Calculated properties

compound  symmetry  functional  remark  net spin moment [μ_B/atom]
Tm3Mg2Pd3  P63/mcm  r2SCAN  4f moments left out  0.00
Y2PtGe  P21/m  r2SCAN  -  0.00